First-principles data

(010)-oriented monoclinic BaAgF₆ surface (C2/m), film thickness 11.5 Å / r²SCAN+D3(BJ) / work function 7.9 eV
orthorhombic Mg₂SiO₄ (Cmc2₁), Y_Mg defect (4-fold site), 1 of 12 replaced / PET-MAD-S 1.6 (machine-learned potential) / substitution energy E_sub -0.2 eV
orthorhombic PdPt₄Ag₃ (Amm2) / PET-OMAD-S (machine-learned potential) / speed of sound (shear waves, polycrystal) 1.871 km s⁻¹ / θD^el 251.9 K
hexagonal V₄AgGaC₂ (P6̄m2) / PBEsol (remark: without LO-TO splitting) / highest phonon wavenumber at q = 0 (without LO–TO splitting) 731 1/cm
(010)-oriented monoclinic Ba₂ThCu₂Se₅ surface (C2/m), film thickness 6.3 Å / HSEsol / calculated VBM–CBM gap 1.0 eV
tetragonal MgRh₂In (P4/mmm), neutral In_Mg defect, cell size N_atoms = 32 / HISS / near-Fermi-level density of states (DOS, window half-width ≈ 0.4 eV) 0.240 states/eV per atom
tetragonal Sr₄Ag₄TeS₃Br₄ (I4mm) / PET-OMAD-S (machine-learned potential) (remark: doubtful: the cell and its end members may not have kept one structure) / excess enthalpy over a mechanical mixture of P4/nmm SrAgTeBr and P4/nmm SrAgSBr 1.817 meV atom⁻¹
WSTe (Imm2), sheet, 1 layer / rVV10 / average electron effective mass 0.40 mₑ
Ca3AgAu2PSb2 (Amm2) / PET-OMat-S (machine-learned potential) (remark: doubtful: the cell and its end members may not have kept one structure) / excess enthalpy over a mechanical mixture of P6̄2m Ca₃Ag₃PSb₂ and P6̄2m Ca₃Au₃PSb₂ 0.496 meV atom⁻¹
MoRh2 (Pnma), (001) surface, 16.4 Å film / HISS (remark: doubtful: it includes the strain energy of another functional's geometry) / E_surf 3.1 J/m^2
(100)-oriented tetragonal TaMo₆ surface (I4/mmm), film thickness 7.9 Å / HISS (remark: doubtful: it includes the strain energy of another functional's geometry) / E_surf 4.1 J/m^2
cubic Ba₂UMnS₆ (Fm3̄m) / HSE06 / calculated VBM–CBM gap 1.3 eV